First-principles data

intermetallic Pd₂In₃ (P-3m1)
functional: DFT-r2SCAN
incompressibility: 106 GPa

CaRh6As4 (P-6m2)
functional: DFT-r2SCAN
incompressibility: 186 GPa